Calculated properties

GGA-PBEsol gives CrNiTe2 (space group P-3m1) (-1.5% uniaxial strain along [11-20]) an average Poisson strain of 0.509 %. GGA-PBE gives GeSiCSn (space group P3m1) (-2.4% uniaxial strain along [11-20]) an average Poisson strain of 0.483 %. GGA-PBEsol gives Au3CuSn4 (space group No. 164) (uniaxial strain ε = +0.8% along [1-100]) an average Poisson strain of -0.312 %. GGA-PBEsol gives TaZrCN (space group P3m1) (-2.4% uniaxial strain along [1-100]) an average Poisson strain of 0.554 %. GGA-PBEsol gives SnPbGe2 (space group No. 115) (uniaxial strain ε = -2% along [001]) an average Poisson strain of 0.694 %. GGA-PBEsol predicts that YScInN3 (space group No. 156) (uniaxial strain ε = -2% along [0001]) has an average Poisson strain of 0.446 %. GGA-PBE predicts that MgCdZnO3 (space group No. 156) (uniaxial strain ε = +3% along [0001]) has an average Poisson strain of -0.870 %. GGA-PBEsol predicts that TiSi5C6 (space group No. 156) (uniaxial strain ε = -0.5% along [11-20]) has an average Poisson strain of 0.092 %. GGA-PBE predicts that SnSi7C8 (space group P3m1) (+1.5% uniaxial strain along [11-20]) has an average Poisson strain of -0.228 %. r²SCAN predicts that AlB2-type NbB2 (space group P6/mmm) (+1% uniaxial strain along [1-100]) has an average Poisson strain of -0.223 %. PBE+D3(BJ) predicts that WSSe (space group P-3m1) (+2.4% uniaxial strain along [1-100]) has an average Poisson strain of -0.389 %. GGA-PBEsol predicts that CrMoN2 (space group P-3m1) (+2.25% uniaxial strain along [1-100]) has an average Poisson strain of -0.512 %. PBE+D3(BJ) predicts that ScBP2 (space group No. 164) (uniaxial strain ε = +0.75% along [0001]) has an average Poisson strain of -0.147 %. GGA-PBE gives Fe2O3 (space group No. 167) (uniaxial strain ε = +1.5% along [1-100]) an average Poisson strain of -0.654 %. PBE+D3(BJ) predicts that 1T-HfS2 (space group No. 164) (uniaxial strain ε = +1% along [11-20]) has an average Poisson strain of -0.173 %. PBE+D3(BJ) gives WMoS2Te2 (space group No. 187) (uniaxial strain ε = -1% along [0001]) an average Poisson strain of 0.064 %. GGA-PBEsol gives In3GaTe4 (space group I422) (-2.4% uniaxial strain along [001]) an average Poisson strain of 0.732 %. GGA-PBE predicts that CoNi2Cu (space group No. 160) (uniaxial strain ε = +2.4% along [11-20]) has an average Poisson strain of -0.705 %. GGA-PBE gives w-BN (space group No. 186) (uniaxial strain ε = -0.8% along [11-20]) an average Poisson strain of 0.074 %. GGA-PBE predicts that Pb7S4Se3 (space group R-3m) (+1.5% uniaxial strain along [0001]) has an average Poisson strain of -0.490 %. GGA-PBE gives GaAl3O6 (space group R3) (-1% uniaxial strain along [0001]) an average Poisson strain of 0.195 %. GGA-PBEsol predicts that HfZrO4 (space group P-4m2) (-2% uniaxial strain along [001]) has an average Poisson strain of 0.232 %. GGA-PBE predicts that Ba3N (space group No. 193) (uniaxial strain ε = +1% along [0001]) has an average Poisson strain of -0.123 %. GGA-PBEsol predicts that Ta2VN3 (space group No. 174) (uniaxial strain ε = -0.8% along [1-100]) has an average Poisson strain of 0.213 %. GGA-PBEsol gives BaSrHf2O6 (space group No. 123) (uniaxial strain ε = +2.4% along [001]) an average Poisson strain of -0.420 %. GGA-PBE predicts that BaSrTi2O6 (space group No. 123) (uniaxial strain ε = -1.5% along [001]) has an average Poisson strain of 0.386 %. GGA-PBEsol gives InGa2AlP4 (space group No. 115) (uniaxial strain ε = +1.5% along [001]) an average Poisson strain of -0.490 %. r²SCAN gives TiReGe (space group P-62m) (-1% uniaxial strain along [11-20]) an average Poisson strain of 0.331 %. GGA-PBE predicts that InGaN2 (space group No. 156) (uniaxial strain ε = -3% along [1-100]) has an average Poisson strain of 0.814 %. GGA-PBE predicts that CaLu2ZrCu4 (space group R-3m) (+0.75% uniaxial strain along [0001]) has an average Poisson strain of -0.182 %. GGA-PBEsol predicts that palmierite-type Sr3V2O8 (uniaxial strain ε = +1.2% along [0001]) has an average Poisson strain of -0.451 %. rev-vdW-DF2 predicts that LiSbO2 (space group P4mm) (-1.6% uniaxial strain along [110]) has an average Poisson strain of 1.092 %.